formula & system & method & maximum harmonic frequency ω_max [cm⁻¹] \\
\hline
aqueous [CaCl(OH)(H2O)5] & distorted pentagonal bipyramidal, singlet & B3LYP-D4/C-PCM with no outer waters & 3849 \\
[Zn(NCS)(H2O)5]+ in water & octahedral, singlet, ligand bound by 1 N; ligand, in any protonation state: thiocyanate & B3LYP-D4/C-PCM with no outer waters & 3829 \\
[RuO2F3(H2O)]− in water & distorted octahedral, triplet & B3LYP-D4/C-PCM with no outer waters & 3818 \\
dication [Ru(C2H3N3)(OH)(H2O)4]²⁺ in water & octahedral, doublet, ligand bound by 1 ring N, protonated at ring N; ligand, in any protonation state: 1,2,4-triazole & B3LYP-D4/C-PCM with no outer waters & 3803 \\